Relaxed structures from a DFT study of the reaction O-H* + O-Y(OH)2* → (O)2Y(OH)* + H2O (condensation; following O-H* + YCp3 → O-Y(C5H5)2* + CpH and then O-Y(C5H5)2* + H2O → O-Y(C5H5)(OH)* + CpH and then O-Y(C5H5)(OH)* + H2O → O-Y(OH)2* + CpH; the grafted Y is bonded to one O and two OH of the surface) on hydroxylated α-Al2O3(0001), with 15.3 bridging OH per nm²

They can include metastable forms, forms that only their symmetry keeps from distorting, and reference structures, such as a clean host or a free molecule. Many lattices were held, and may come from another functional. Learned potentials proposed many of the starting structures, and made any amorphous part.

A slab (49 Al, 22 H, 86 O and 1 Y atoms), relaxed in r2SCAN+rVV10 with the first 35 atoms held:
158
Lattice="12.5758 0 0 -6.2879 10.891 0 0 0 25" pbc="T T F"
Al 0.001 0 6
Al 8.085 1.556 6
Al 3.594 3.112 6
Al -0.897 4.668 6
Al 7.187 6.224 6
Al 2.696 7.78 6
Al -1.796 9.335 6
O 11.002 0.59 6.137
O 1.299 1.069 6.137
O 3.871 1.453 6.137
O 6.511 2.146 6.137
O 9.383 2.625 6.137
O -0.621 3.009 6.137
O 2.019 3.702 6.137
O 4.892 4.181 6.137
O 7.464 4.565 6.137
O -2.472 5.258 6.137
O 0.401 5.737 6.137
O 2.972 6.121 6.137
O 5.612 6.814 6.137
O -4.091 7.293 6.137
O -1.519 7.677 6.137
O 1.121 8.369 6.137
O 3.994 8.848 6.137
O 6.565 9.233 6.137
O -3.37 9.925 6.137
O -0.498 10.404 6.137
O 2.074 10.788 6.137
Al 5.39 1.038 7.002
Al 0.899 2.594 7.002
Al 8.984 4.149 7.002
Al 4.492 5.705 7.002
Al 0.001 7.261 7.002
Al -4.49 8.817 7.002
Al 3.594 10.373 7.002
Al 2.695 0.518 7.279
Al 10.78 2.074 7.278
Al 6.29 3.631 7.279
Al 1.796 5.187 7.276
Al -2.694 6.743 7.278
Al 5.392 8.298 7.28
Al 0.898 9.856 7.278
O 4.277 0.068 8.281
O 6.788 0.561 8.277
O 9.6 0.932 8.277
O -0.212 1.616 8.275
O 2.298 2.112 8.272
O 5.108 2.489 8.279
O 7.868 3.18 8.28
O 10.377 3.672 8.272
O 0.616 4.043 8.27
O 3.38 4.737 8.278
O 5.89 5.228 8.28
O 8.701 5.6 8.279
O -1.118 6.293 8.271
O 1.4 6.785 8.274
O 4.207 7.154 8.282
O 6.972 7.845 8.282
O -3.093 8.339 8.279
O -0.284 8.713 8.279
O 2.479 9.403 8.28
O 4.992 9.891 8.278
O -4.771 10.264 8.277
Al 8.087 1.557 9.15
Al 3.595 3.108 9.141
Al -0.901 4.667 9.14
Al 2.693 7.781 9.149
Al 7.192 6.223 9.153
Al -1.799 9.337 9.155
Al -6.281 10.885 9.151
Al 5.388 1.037 9.613
Al 0.896 2.582 9.603
Al 8.984 4.154 9.611
Al 4.492 5.706 9.604
Al -0.013 7.273 9.598
Al -4.484 8.816 9.615
Al 3.594 10.373 9.606
O -0.633 3.22 10.429
O 2.218 3.593 10.433
O 0.202 5.638 10.42
O 8.365 0.124 10.457
O 11.19 0.471 10.461
O 1.12 0.959 10.463
O 3.868 1.676 10.465
O 6.695 2.036 10.468
O 9.196 2.52 10.46
O 4.704 4.08 10.469
O 7.464 4.791 10.466
O -2.283 5.145 10.472
O 2.964 6.338 10.472
O 5.796 6.702 10.467
O 8.305 7.185 10.474
O -1.522 7.899 10.466
O 1.306 8.256 10.467
O 3.809 8.737 10.462
O 6.571 9.455 10.464
O -3.181 9.812 10.474
O -0.676 10.296 10.462
Al 1.749 5.165 11.301
Al 2.706 0.516 11.422
Al 10.781 2.067 11.377
Al 6.293 3.631 11.394
Al -2.68 6.729 11.414
Al 5.398 8.3 11.382
Al 0.911 9.862 11.382
Al -0.013 0.025 11.718
Al 8.067 1.582 11.719
Al 3.58 3.123 11.701
Al -0.888 4.648 11.709
Al 7.165 6.246 11.717
Al 2.686 7.795 11.721
Al -1.799 9.344 11.719
O 0.641 4.24 12.53
O 6.947 0.446 12.606
O 9.607 1.093 12.56
O -0.417 1.549 12.61
O 2.444 2.03 12.581
H 0.322 2.186 12.612
O 5.111 2.672 12.564
O 7.666 3.102 12.627
O -2.036 3.537 12.601
O 3.181 4.693 12.615
O 6.033 5.117 12.606
H 3.942 5.31 12.604
O 8.69 5.774 12.595
O -1.276 6.192 12.57
H 0.656 7.065 12.64
O 4.217 7.313 12.572
O 6.763 7.768 12.626
O -2.927 8.217 12.618
H 7.514 8.389 12.646
O -0.245 8.877 12.573
O 2.286 9.322 12.616
O 5.148 9.777 12.604
H 3.038 9.94 12.639
O -4.768 10.446 12.586
O -2.211 10.857 12.628
H 4.81 0.605 12.674
H 8.422 3.715 12.657
O 1.558 6.677 12.656
H 7.349 0.167 13.433
H -1.627 3.259 13.426
H 6.426 4.82 13.432
H 5.557 9.499 13.429
H 9.781 1.368 13.461
H 2.57 2.007 13.54
H 5.235 2.88 13.49
H 8.785 6.097 13.492
H -1.194 6.158 13.541
H 4.365 7.63 13.464
H -2.552 8.013 13.478
H -0.115 9.186 13.471
H -4.6 10.751 13.479
Y 1.51 4.905 14.287
O -0.207 5.835 15.151
O 2.352 3.269 15.31
H -0.677 5.968 15.974
H 2.559 2.756 16.088

A slab (49 Al, 22 H, 86 O and 1 Y atoms), relaxed in r2SCAN+rVV10 with the first 35 atoms held:
158
Lattice="12.5758 0 0 -6.2879 10.891 0 0 0 25" pbc="T T F"
Al 0.001 0 6
Al 8.085 1.556 6
Al 3.594 3.112 6
Al -0.897 4.668 6
Al 7.187 6.224 6
Al 2.696 7.78 6
Al -1.796 9.335 6
O 11.002 0.59 6.137
O 1.299 1.069 6.137
O 3.871 1.453 6.137
O 6.511 2.146 6.137
O 9.383 2.625 6.137
O -0.621 3.009 6.137
O 2.019 3.702 6.137
O 4.892 4.181 6.137
O 7.464 4.565 6.137
O -2.472 5.258 6.137
O 0.401 5.737 6.137
O 2.972 6.121 6.137
O 5.612 6.814 6.137
O -4.091 7.293 6.137
O -1.519 7.677 6.137
O 1.121 8.369 6.137
O 3.994 8.848 6.137
O 6.565 9.233 6.137
O -3.37 9.925 6.137
O -0.498 10.404 6.137
O 2.074 10.788 6.137
Al 5.39 1.038 7.002
Al 0.899 2.594 7.002
Al 8.984 4.149 7.002
Al 4.492 5.705 7.002
Al 0.001 7.261 7.002
Al -4.49 8.817 7.002
Al 3.594 10.373 7.002
Al 2.695 0.519 7.279
Al 10.781 2.075 7.279
Al 6.29 3.631 7.278
Al 1.796 5.186 7.278
Al -2.694 6.741 7.278
Al 5.392 8.299 7.28
Al 0.899 9.856 7.278
O 4.28 0.065 8.281
O 6.788 0.556 8.279
O 9.599 0.931 8.276
O -0.213 1.622 8.276
O 2.298 2.116 8.272
O 5.109 2.486 8.277
O 7.867 3.176 8.279
O 10.377 3.67 8.272
O 0.614 4.049 8.277
O 3.379 4.737 8.278
O 5.888 5.227 8.276
O 8.698 5.599 8.276
O -1.116 6.292 8.276
O 1.4 6.785 8.278
O 4.207 7.153 8.281
O 6.97 7.847 8.278
O -3.092 8.338 8.277
O -0.282 8.712 8.282
O 2.48 9.401 8.281
O 4.994 9.895 8.278
O -4.771 10.267 8.275
Al 8.088 1.554 9.15
Al 3.596 3.108 9.139
Al 7.188 6.223 9.149
Al 2.696 7.78 9.149
Al 0.009 0.003 9.152
Al -0.906 4.665 9.155
Al -1.8 9.335 9.151
Al 5.389 1.032 9.612
Al 0.897 2.593 9.61
Al 8.979 4.148 9.609
Al 4.492 5.702 9.604
Al -0.008 7.272 9.596
Al -4.488 8.822 9.608
Al 3.602 10.376 9.605
O -0.623 3.237 10.446
O 2.215 3.603 10.441
O 8.368 0.119 10.457
O 11.192 0.481 10.463
O 1.119 0.964 10.46
O 3.867 1.671 10.457
O 6.696 2.025 10.468
O 9.194 2.517 10.461
O 4.707 4.072 10.463
O 7.455 4.785 10.458
O -2.286 5.138 10.46
O 0.201 5.658 10.452
O 2.968 6.338 10.477
O 5.795 6.702 10.463
O 8.29 7.182 10.453
O -1.523 7.896 10.468
O 1.31 8.247 10.479
O 3.821 8.739 10.458
O 6.575 9.464 10.461
O -3.181 9.817 10.466
O -0.672 10.285 10.473
Al 1.75 5.173 11.333
Al 2.701 0.522 11.429
Al 10.783 2.084 11.381
Al 6.294 3.622 11.392
Al -2.721 6.719 11.37
Al 5.42 8.311 11.382
Al 0.924 9.849 11.371
Al -0.012 0.04 11.721
Al 8.065 1.571 11.72
Al 3.584 3.11 11.694
Al -0.885 4.686 11.744
Al 7.15 6.239 11.72
Al 2.736 7.793 11.716
Al -1.816 9.343 11.711
O 6.949 0.412 12.607
O 9.608 1.1 12.563
O -0.418 1.566 12.612
O 2.449 2.027 12.568
H 0.327 2.196 12.621
O 5.116 2.654 12.553
O 7.663 3.091 12.624
O -2.041 3.559 12.601
H 8.42 3.704 12.643
O 0.634 4.31 12.59
O 3.219 4.686 12.605
O 6.024 5.107 12.604
H 3.99 5.292 12.581
O 8.68 5.75 12.551
O -1.399 6.198 12.629
O 4.265 7.322 12.561
O 6.78 7.773 12.616
O -2.967 8.223 12.576
H 7.547 8.372 12.639
O -0.263 8.811 12.604
O 2.29 9.312 12.607
O 5.153 9.788 12.601
H 3.034 9.941 12.645
O -4.771 10.46 12.591
O -2.204 10.848 12.628
H 4.805 0.607 12.677
O 1.666 6.685 12.716
H -0.799 6.948 12.713
H 0.873 7.229 12.844
H 7.366 0.144 13.432
H -1.644 3.279 13.431
H 6.41 4.813 13.435
H 5.556 9.512 13.429
H 9.78 1.364 13.468
H 2.546 2.053 13.545
H 5.216 2.842 13.487
H 8.898 5.956 13.459
H 4.396 7.608 13.465
H -2.683 7.978 13.46
H -0.165 9.205 13.476
H -4.606 10.789 13.477
Y 1.683 4.826 14.351
O 2.484 2.984 15.091
O 0.805 5.971 15.815
H 2.609 2.545 15.932
H 0.412 6.507 16.499

A slab (49 Al, 22 H, 86 O and 1 Y atoms), relaxed in r2SCAN+rVV10 with the first 35 atoms held:
158
Lattice="12.5758 0 0 -6.2879 10.891 0 0 0 25" pbc="T T F"
Al 0.001 0 6
Al 8.085 1.556 6
Al 3.594 3.112 6
Al -0.897 4.668 6
Al 7.187 6.224 6
Al 2.696 7.78 6
Al -1.796 9.335 6
O 11.002 0.59 6.137
O 1.299 1.069 6.137
O 3.871 1.453 6.137
O 6.511 2.146 6.137
O 9.383 2.625 6.137
O -0.621 3.009 6.137
O 2.019 3.702 6.137
O 4.892 4.181 6.137
O 7.464 4.565 6.137
O -2.472 5.258 6.137
O 0.401 5.737 6.137
O 2.972 6.121 6.137
O 5.612 6.814 6.137
O -4.091 7.293 6.137
O -1.519 7.677 6.137
O 1.121 8.369 6.137
O 3.994 8.848 6.137
O 6.565 9.233 6.137
O -3.37 9.925 6.137
O -0.498 10.404 6.137
O 2.074 10.788 6.137
Al 5.39 1.038 7.002
Al 0.899 2.594 7.002
Al 8.984 4.149 7.002
Al 4.492 5.705 7.002
Al 0.001 7.261 7.002
Al -4.49 8.817 7.002
Al 3.594 10.373 7.002
Al 2.695 0.518 7.279
Al 10.78 2.075 7.278
Al 6.29 3.631 7.279
Al 1.796 5.187 7.276
Al -2.694 6.743 7.278
Al 5.391 8.298 7.281
Al 0.899 9.856 7.278
O 4.277 0.068 8.281
O 6.788 0.561 8.277
O 9.6 0.932 8.277
O -0.212 1.616 8.275
O 2.298 2.113 8.273
O 5.108 2.489 8.279
O 7.868 3.18 8.28
O 10.378 3.672 8.272
O 0.616 4.042 8.272
O 3.379 4.736 8.28
O 5.889 5.227 8.28
O 8.7 5.6 8.278
O -1.117 6.293 8.271
O 1.4 6.785 8.274
O 4.206 7.154 8.282
O 6.972 7.845 8.282
O -3.093 8.339 8.278
O -0.284 8.713 8.279
O 2.479 9.403 8.28
O 4.992 9.891 8.277
O -4.771 10.265 8.277
Al 3.596 3.107 9.142
Al -0.902 4.667 9.144
Al 2.692 7.782 9.149
Al 8.088 1.558 9.15
Al 7.191 6.222 9.152
Al -1.799 9.336 9.154
Al -6.281 10.885 9.15
Al 5.391 1.037 9.611
Al 0.894 2.584 9.603
Al 8.984 4.154 9.612
Al 4.49 5.707 9.605
Al -0.013 7.272 9.599
Al -4.485 8.815 9.613
Al 3.595 10.374 9.606
O -0.633 3.221 10.431
O 2.216 3.588 10.444
O 0.204 5.638 10.421
O 8.364 0.125 10.457
O 11.191 0.473 10.462
O 1.121 0.961 10.463
O 3.871 1.678 10.464
O 6.694 2.036 10.469
O 9.195 2.52 10.46
O 4.702 4.081 10.472
O 7.462 4.791 10.464
O -2.282 5.144 10.469
O 2.962 6.338 10.474
O 5.795 6.703 10.466
O 8.304 7.185 10.473
O -1.523 7.901 10.464
O 1.306 8.258 10.465
O 3.81 8.738 10.462
O 6.571 9.456 10.462
O -3.18 9.812 10.47
O -0.677 10.297 10.463
Al 1.746 5.165 11.312
Al 2.707 0.514 11.406
Al 10.781 2.068 11.38
Al 6.293 3.631 11.393
Al -2.68 6.727 11.413
Al 5.399 8.301 11.382
Al 0.911 9.863 11.381
Al -0.013 0.027 11.718
Al 8.067 1.582 11.72
Al 3.578 3.129 11.705
Al -0.887 4.65 11.716
Al 7.164 6.246 11.716
Al 2.688 7.798 11.719
Al -1.8 9.341 11.718
O 0.639 4.245 12.544
O 6.944 0.447 12.605
O 9.606 1.093 12.561
O -0.417 1.549 12.612
O 2.45 2.022 12.597
H 0.318 2.192 12.625
O 5.108 2.673 12.569
O 7.664 3.102 12.626
O -2.04 3.537 12.599
O 3.175 4.695 12.625
O 6.033 5.117 12.605
H 3.938 5.31 12.613
O 8.688 5.772 12.59
O -1.284 6.194 12.565
H 0.653 7.082 12.631
O 4.217 7.315 12.571
O 6.763 7.768 12.625
O -2.93 8.218 12.618
H 7.515 8.387 12.646
O -0.246 8.877 12.571
O 2.286 9.324 12.614
O 5.148 9.779 12.604
H 3.037 9.943 12.639
O -4.765 10.445 12.578
O -2.21 10.863 12.625
H 4.822 0.598 12.661
H 8.42 3.716 12.655
O 1.553 6.689 12.652
H 7.344 0.164 13.432
H -1.64 3.266 13.431
H 6.432 4.831 13.432
H 5.55 9.502 13.432
H 9.781 1.363 13.463
H 2.723 1.859 13.505
H 5.253 2.904 13.488
H 8.797 6.077 13.492
H -1.18 6.183 13.539
H 4.369 7.624 13.466
H -2.554 8.006 13.476
H -0.115 9.168 13.475
H -4.606 10.734 13.478
Y 1.493 4.964 14.308
O -0.261 5.926 15.088
O 2.336 3.554 15.575
H -0.706 6.018 15.931
H 2.663 3.006 16.285

A slab (49 Al, 22 H, 86 O and 1 Y atoms), relaxed in r2SCAN+rVV10 with the first 35 atoms held:
158
Lattice="12.5758 0 0 -6.2879 10.891 0 0 0 22.5" pbc="T T F"
Al 0.001 0 6
Al 8.085 1.556 6
Al 3.594 3.112 6
Al -0.897 4.668 6
Al 7.187 6.224 6
Al 2.696 7.78 6
Al -1.796 9.335 6
O 11.002 0.59 6.137
O 1.299 1.069 6.137
O 3.871 1.453 6.137
O 6.511 2.146 6.137
O 9.383 2.625 6.137
O -0.621 3.009 6.137
O 2.019 3.702 6.137
O 4.892 4.181 6.137
O 7.464 4.565 6.137
O -2.472 5.258 6.137
O 0.401 5.737 6.137
O 2.972 6.121 6.137
O 5.612 6.814 6.137
O -4.091 7.293 6.137
O -1.519 7.677 6.137
O 1.121 8.369 6.137
O 3.994 8.848 6.137
O 6.565 9.233 6.137
O -3.37 9.925 6.137
O -0.498 10.404 6.137
O 2.074 10.788 6.137
Al 5.39 1.038 7.002
Al 0.899 2.594 7.002
Al 8.984 4.149 7.002
Al 4.492 5.705 7.002
Al 0.001 7.261 7.002
Al -4.49 8.817 7.002
Al 3.594 10.373 7.002
Al 2.695 0.518 7.279
Al 10.78 2.074 7.278
Al 6.29 3.631 7.279
Al 1.797 5.187 7.276
Al -2.694 6.743 7.279
Al 5.392 8.298 7.28
Al 0.898 9.856 7.278
O 4.277 0.068 8.282
O 6.788 0.561 8.277
O 9.6 0.932 8.276
O -0.212 1.616 8.275
O 2.297 2.112 8.272
O 5.108 2.489 8.279
O 7.868 3.18 8.279
O 10.377 3.672 8.272
O 0.616 4.043 8.27
O 3.38 4.737 8.278
O 5.89 5.228 8.279
O 8.701 5.6 8.28
O -1.118 6.293 8.271
O 1.4 6.785 8.274
O 4.207 7.154 8.282
O 6.972 7.845 8.282
O -3.093 8.339 8.279
O -0.284 8.712 8.28
O 2.479 9.402 8.28
O 4.992 9.891 8.278
O -4.771 10.264 8.277
Al 8.087 1.557 9.15
Al 3.595 3.108 9.141
Al -0.901 4.667 9.141
Al 2.693 7.781 9.15
Al 7.192 6.223 9.153
Al -1.799 9.337 9.156
Al -6.281 10.885 9.151
Al 5.388 1.037 9.613
Al 0.896 2.582 9.603
Al 8.985 4.154 9.612
Al 4.492 5.706 9.604
Al -0.013 7.273 9.599
Al -4.484 8.816 9.615
Al 3.594 10.373 9.606
O -0.633 3.22 10.429
O 2.218 3.593 10.435
O 0.202 5.638 10.421
O 8.364 0.124 10.458
O 11.19 0.471 10.461
O 1.12 0.959 10.464
O 3.868 1.676 10.466
O 6.695 2.036 10.468
O 9.195 2.52 10.46
O 4.704 4.08 10.47
O 7.464 4.791 10.466
O -2.283 5.145 10.473
O 2.963 6.338 10.473
O 5.796 6.702 10.467
O 8.304 7.185 10.475
O -1.522 7.899 10.468
O 1.306 8.256 10.468
O 3.809 8.737 10.463
O 6.571 9.455 10.464
O -3.181 9.812 10.475
O -0.677 10.296 10.463
Al 1.749 5.165 11.303
Al 2.706 0.516 11.423
Al 10.781 2.067 11.377
Al 6.294 3.631 11.394
Al -2.681 6.728 11.416
Al 5.398 8.3 11.382
Al 0.911 9.862 11.383
Al -0.013 0.026 11.718
Al 8.067 1.582 11.719
Al 3.58 3.124 11.702
Al -0.888 4.648 11.71
Al 7.165 6.246 11.717
Al 2.686 7.794 11.722
Al -1.799 9.344 11.72
O 0.64 4.24 12.532
O 6.946 0.446 12.607
O 9.607 1.093 12.56
O -0.417 1.549 12.61
O 2.444 2.031 12.582
H 0.322 2.187 12.613
O 5.112 2.672 12.563
O 7.666 3.102 12.627
O -2.036 3.537 12.601
O 3.18 4.693 12.616
O 6.033 5.117 12.606
H 3.941 5.311 12.604
O 8.689 5.774 12.596
O -1.277 6.192 12.573
H 0.656 7.065 12.644
O 4.217 7.312 12.572
O 6.763 7.768 12.627
O -2.928 8.217 12.62
H 7.513 8.389 12.648
O -0.246 8.877 12.574
O 2.286 9.322 12.617
O 5.147 9.777 12.604
H 3.038 9.94 12.64
O -4.769 10.446 12.587
O -2.211 10.858 12.63
H 4.811 0.604 12.675
H 8.422 3.715 12.658
O 1.558 6.678 12.659
H 7.348 0.167 13.434
H -1.627 3.258 13.426
H 6.426 4.82 13.432
H 5.552 9.5 13.431
H 9.78 1.368 13.461
H 2.575 2.003 13.541
H 5.237 2.878 13.49
H 8.782 6.099 13.493
H -1.199 6.155 13.544
H 4.367 7.624 13.466
H -2.552 8.013 13.479
H -0.116 9.186 13.472
H -4.602 10.751 13.481
Y 1.509 4.904 14.291
O -0.207 5.828 15.16
O 2.351 3.274 15.32
H -0.675 5.964 15.983
H 2.561 2.758 16.096

A slab (49 Al, 22 H, 86 O and 1 Y atoms), relaxed in r2SCAN+rVV10 with the first 35 atoms held:
158
Lattice="12.5758 0 0 -6.2879 10.891 0 0 0 22.5" pbc="T T F"
Al 0.001 0 6
Al 8.085 1.556 6
Al 3.594 3.112 6
Al -0.897 4.668 6
Al 7.187 6.224 6
Al 2.696 7.78 6
Al -1.796 9.335 6
O 11.002 0.59 6.137
O 1.299 1.069 6.137
O 3.871 1.453 6.137
O 6.511 2.146 6.137
O 9.383 2.625 6.137
O -0.621 3.009 6.137
O 2.019 3.702 6.137
O 4.892 4.181 6.137
O 7.464 4.565 6.137
O -2.472 5.258 6.137
O 0.401 5.737 6.137
O 2.972 6.121 6.137
O 5.612 6.814 6.137
O -4.091 7.293 6.137
O -1.519 7.677 6.137
O 1.121 8.369 6.137
O 3.994 8.848 6.137
O 6.565 9.233 6.137
O -3.37 9.925 6.137
O -0.498 10.404 6.137
O 2.074 10.788 6.137
Al 5.39 1.038 7.002
Al 0.899 2.594 7.002
Al 8.984 4.149 7.002
Al 4.492 5.705 7.002
Al 0.001 7.261 7.002
Al -4.49 8.817 7.002
Al 3.594 10.373 7.002
Al 2.695 0.519 7.279
Al 10.781 2.075 7.279
Al 6.289 3.631 7.278
Al 1.796 5.186 7.278
Al -2.695 6.741 7.278
Al 5.392 8.299 7.28
Al 0.899 9.856 7.278
O 4.279 0.065 8.282
O 6.788 0.556 8.279
O 9.599 0.93 8.276
O -0.214 1.622 8.276
O 2.297 2.115 8.272
O 5.109 2.487 8.277
O 7.867 3.176 8.279
O 10.377 3.669 8.273
O 0.614 4.049 8.277
O 3.379 4.737 8.278
O 5.888 5.227 8.276
O 8.698 5.599 8.276
O -1.116 6.293 8.276
O 1.399 6.785 8.278
O 4.207 7.154 8.281
O 6.97 7.847 8.278
O -3.092 8.338 8.278
O -0.283 8.712 8.282
O 2.479 9.401 8.281
O 4.994 9.895 8.278
O -4.771 10.266 8.275
Al 8.087 1.555 9.15
Al 3.595 3.108 9.14
Al 7.187 6.222 9.149
Al 2.696 7.78 9.148
Al 0.009 0.003 9.152
Al -0.907 4.665 9.155
Al -1.801 9.335 9.152
Al 5.388 1.032 9.613
Al 0.896 2.592 9.61
Al 8.978 4.148 9.61
Al 4.491 5.702 9.604
Al -0.009 7.272 9.597
Al -4.489 8.822 9.608
Al 3.602 10.377 9.605
O -0.624 3.237 10.446
O 2.214 3.604 10.441
O 8.367 0.119 10.457
O 11.191 0.481 10.462
O 1.118 0.963 10.46
O 3.866 1.671 10.457
O 6.695 2.025 10.468
O 9.193 2.516 10.461
O 4.707 4.073 10.463
O 7.454 4.785 10.459
O -2.286 5.139 10.46
O 0.199 5.658 10.452
O 2.967 6.337 10.476
O 5.794 6.702 10.463
O 8.29 7.182 10.453
O -1.523 7.896 10.469
O 1.31 8.248 10.478
O 3.82 8.739 10.457
O 6.575 9.464 10.461
O -3.182 9.816 10.467
O -0.672 10.285 10.475
Al 1.748 5.173 11.333
Al 2.701 0.522 11.43
Al 10.783 2.084 11.38
Al 6.293 3.622 11.393
Al -2.722 6.719 11.372
Al 5.418 8.311 11.383
Al 0.923 9.849 11.372
Al -0.013 0.04 11.721
Al 8.064 1.57 11.72
Al 3.583 3.11 11.694
Al -0.886 4.685 11.745
Al 7.149 6.24 11.72
Al 2.734 7.793 11.715
Al -1.816 9.343 11.712
O 6.949 0.412 12.609
O 9.607 1.099 12.561
O -0.42 1.565 12.611
O 2.448 2.027 12.568
H 0.326 2.195 12.623
O 5.115 2.655 12.553
O 7.662 3.091 12.623
O -2.042 3.559 12.601
H 8.419 3.704 12.642
O 0.633 4.31 12.589
O 3.218 4.687 12.607
O 6.024 5.107 12.605
H 3.989 5.292 12.582
O 8.679 5.751 12.551
O -1.399 6.196 12.632
O 4.263 7.321 12.56
O 6.778 7.773 12.617
O -2.965 8.222 12.579
H 7.546 8.372 12.639
O -0.263 8.81 12.605
O 2.29 9.312 12.607
O 5.152 9.787 12.602
H 3.035 9.94 12.644
O -4.772 10.46 12.592
O -2.205 10.847 12.63
H 4.802 0.608 12.68
O 1.663 6.686 12.714
H -0.8 6.946 12.716
H 0.871 7.231 12.839
H 7.368 0.143 13.432
H -1.646 3.276 13.431
H 6.41 4.814 13.435
H 5.557 9.509 13.428
H 9.782 1.359 13.466
H 2.539 2.054 13.546
H 5.215 2.843 13.488
H 8.897 5.955 13.46
H 4.391 7.601 13.467
H -2.68 7.977 13.462
H -0.162 9.203 13.478
H -4.606 10.785 13.479
Y 1.682 4.829 14.352
O 2.469 2.98 15.09
O 0.832 5.976 15.831
H 2.565 2.548 15.939
H 0.447 6.504 16.526

A slab (49 Al, 22 H, 86 O and 1 Y atoms), relaxed in r2SCAN+rVV10 with the first 35 atoms held:
158
Lattice="12.5758 0 0 -6.2879 10.891 0 0 0 22.5" pbc="T T F"
Al 0.001 0 6
Al 8.085 1.556 6
Al 3.594 3.112 6
Al -0.897 4.668 6
Al 7.187 6.224 6
Al 2.696 7.78 6
Al -1.796 9.335 6
O 11.002 0.59 6.137
O 1.299 1.069 6.137
O 3.871 1.453 6.137
O 6.511 2.146 6.137
O 9.383 2.625 6.137
O -0.621 3.009 6.137
O 2.019 3.702 6.137
O 4.892 4.181 6.137
O 7.464 4.565 6.137
O -2.472 5.258 6.137
O 0.401 5.737 6.137
O 2.972 6.121 6.137
O 5.612 6.814 6.137
O -4.091 7.293 6.137
O -1.519 7.677 6.137
O 1.121 8.369 6.137
O 3.994 8.848 6.137
O 6.565 9.233 6.137
O -3.37 9.925 6.137
O -0.498 10.404 6.137
O 2.074 10.788 6.137
Al 5.39 1.038 7.002
Al 0.899 2.594 7.002
Al 8.984 4.149 7.002
Al 4.492 5.705 7.002
Al 0.001 7.261 7.002
Al -4.49 8.817 7.002
Al 3.594 10.373 7.002
Al 2.694 0.519 7.279
Al 10.78 2.074 7.279
Al 6.29 3.631 7.278
Al 1.797 5.189 7.279
Al -2.694 6.742 7.277
Al 5.389 8.298 7.281
Al 0.901 9.854 7.279
O 4.276 0.068 8.279
O 6.788 0.558 8.276
O 9.599 0.93 8.276
O -0.213 1.622 8.276
O 2.297 2.118 8.279
O 5.109 2.487 8.278
O 7.868 3.177 8.279
O 10.378 3.67 8.273
O 0.617 4.046 8.28
O 3.379 4.732 8.278
O 5.89 5.225 8.277
O 8.7 5.599 8.276
O -1.118 6.291 8.275
O 1.399 6.784 8.279
O 4.208 7.153 8.28
O 6.971 7.846 8.279
O -3.094 8.339 8.276
O -0.285 8.712 8.276
O 2.48 9.399 8.281
O 4.992 9.892 8.277
O -4.774 10.268 8.277
Al 0.001 0.001 9.15
Al 8.089 1.552 9.149
Al 3.597 3.112 9.141
Al 7.189 6.222 9.148
Al -1.798 9.335 9.146
Al -0.906 4.666 9.151
Al 2.698 7.78 9.17
Al 5.392 1.033 9.606
Al 0.898 2.599 9.612
Al 8.982 4.147 9.607
Al 4.493 5.705 9.604
Al -0.004 7.27 9.596
Al -4.496 8.819 9.606
Al 3.593 10.364 9.611
O -0.632 3.226 10.443
O 0.192 5.639 10.443
O 8.362 0.116 10.459
O 11.189 0.476 10.461
O 1.117 0.97 10.465
O 3.868 1.674 10.455
O 6.699 2.028 10.462
O 9.194 2.515 10.459
O 2.215 3.601 10.477
O 4.711 4.073 10.467
O 7.465 4.788 10.46
O -2.289 5.137 10.469
O 2.976 6.327 10.463
O 5.8 6.699 10.462
O 8.297 7.185 10.456
O -1.523 7.899 10.461
O 1.302 8.249 10.467
O 3.802 8.735 10.47
O 6.567 9.461 10.461
O -3.187 9.816 10.461
O -0.681 10.294 10.462
Al 1.745 5.215 11.347
Al 2.695 0.517 11.391
Al 10.777 2.073 11.376
Al 6.305 3.624 11.381
Al -2.702 6.729 11.372
Al 5.389 8.302 11.381
Al 0.912 9.839 11.382
Al 12.555 0.031 11.719
Al 8.064 1.565 11.718
Al 3.598 3.108 11.695
Al -0.885 4.659 11.732
Al 7.162 6.246 11.714
Al -1.818 9.355 11.707
Al 2.658 7.745 11.771
O 5.136 2.636 12.547
H -0.575 6.855 12.479
O 6.948 0.426 12.61
H 4.826 0.598 12.641
O 9.608 1.096 12.557
O -0.425 1.557 12.614
O 2.471 2.017 12.624
H 0.304 2.206 12.64
O 7.67 3.092 12.621
O -2.043 3.555 12.612
H 8.433 3.696 12.648
O 0.624 4.23 12.598
O 6.046 5.104 12.607
H 4.01 5.268 12.632
O 8.704 5.771 12.567
O -1.31 6.227 12.607
O 4.252 7.317 12.562
O 6.774 7.771 12.618
O -2.956 8.226 12.585
H 7.533 8.381 12.633
O -0.282 8.875 12.578
O 2.273 9.303 12.63
O 5.147 9.784 12.607
H 3.036 9.907 12.645
O -4.769 10.455 12.573
O -2.216 10.873 12.62
O 3.269 4.626 12.674
O 1.634 6.605 12.659
H 7.363 0.138 13.428
H -1.624 3.24 13.419
H 6.452 4.808 13.427
H -2.598 7.98 13.441
H 5.554 9.496 13.43
H 9.783 1.343 13.465
H 2.862 1.728 13.455
H 5.296 2.865 13.463
H 8.84 6.061 13.47
H 4.41 7.596 13.465
H -0.162 9.215 13.467
H -4.619 10.738 13.476
H 0.745 7.162 13.934
Y 1.67 4.99 14.228
H -0.58 6.683 14.531
O 0.326 6.889 14.82
O 2.197 3.853 15.877
H 2.441 3.382 16.67
